Computed values

MgSe2Zn (space group Pna2_1); HSE; calculated energy band gap 3.03 eV
As2Mg2Sc (space group P-3m1); r2SCAN+D3(BJ); calculated energy band gap 0.00 eV
CdNaO2Rb (space group C2/c); evGW@r2SCAN; calculated energy band gap 3.26 eV
(110) ScY2Zn surface (space group P4mm), slab thickness = 12.1 Å; HISS; calculated energy band gap 0.00 eV